Calculated properties

* a-Ga-Zn-O (cation ratio Ga:Zn = 2:1), Ga atom (neighbours O at 1.82, 1.84, 1.89 and 1.91 Å; nearest metal Ga at 3.24 Å; 2.31 Å from the defect) at interstitial H (charge +1; as a hydroxyl; nearest metals Ga at 2.2 Å, Ga at 2.3 Å, Ga at 2.6 Å, Ga at 2.8 Å and Ga at 3.4 Å): HSE06 ΔSCF on r2SCAN geometries (remark: not checked against measurements; a learned potential made the glass; without the cell's charged background, about 0.2 eV higher per unit of positive charge) Ga 2p XPS binding energy shift vs. the mean over Ga atoms in the defect-free film 0.08 eV
* wurtzite AlN with Sc on 25% of the cation sites, with the dopants filling whole columns along c, stress-free, Al36Sc12N48 cell: r2SCAN+rVV10 (remark: this method missed its lab check) thickness coupling coefficient kt² 15.2 %